Q: What does LAK on r²SCAN geometries give for an In atom (bonded to 6 O at 2.05 to 2.30 Å) in amorphous In-Ga-Zn-O (In:Ga:Zn = 1:2:1) (defect-free, quenched sample 7) (remark: such values missed their lab check, which had only other elements; a learned potential made the glass)?
A: The nuclear quadrupole interaction constant C_Q(¹¹⁵In) is -202 MHz.

Task: estimate the ωB97M-V//ωB97X-D3(BJ) result for the gas-phase dissociative electron attachment e⁻ + Hf(SiCl3)(NMe2)3 → Hf(SiCl3)(NMe2)2 + NMe2⁻ (remark: not checked against measurements).
Answer: minimum energy thermochemically required for the reaction at 0 K 4.07 eV

Q: What does LAK on r²SCAN geometries give for a Zn atom (with a share of the trapped electrons; neighbours O at 2.00, 2.04 and 2.09 Å; nearest metal Ga at 2.37 Å; 5.36 Å from the defect) at an O vacancy holding one H (charge -1; as H on metal; the missing O was bonded to 2 Ga and 2 Zn; nearest metals Zn at 1.8 Å, Zn at 2.2 Å, Ga at 2.7 Å, Ga at 3.1 Å and Ga at 3.4 Å) in amorphous In-Ga-Zn-O (In:Ga:Zn = 1:3:6) (remark: such values missed their lab check; a learned potential made the glass; it may ionize in a larger cell; metals trap two of the electrons, and in HSE06 such forms are almost never as stable as charge +1)?
A: The ⁶⁷Zn C_Q is 31.6 MHz and the quadrupolar asymmetry is 0.54.

Q: What does r²SCAN ΔSCF give for the complex formed by a F atom occupying an O lattice site and a Zr atom occupying an Al lattice site (FO–ZrAl) in alpha-Al2O3 (charge -2, atom: F with 2 Al at 1.81 to 1.93 Å, 5 O at 2.17 to 2.36 Å and 1 Zr at 2.20 Å, part of the defect) (remark: such values missed their lab check, which had only other elements)?
A: The F 1s BE shift referenced to the fluorine-on-oxygen defect with charge +1 is -4.38 eV, the F 1s initial-state CLS vs. F_O (q = +1) is -4.20 eV and the core-hole screening contribution to the F 1s binding-energy shift with respect to substitutional F_O with charge +1 is -0.18 eV.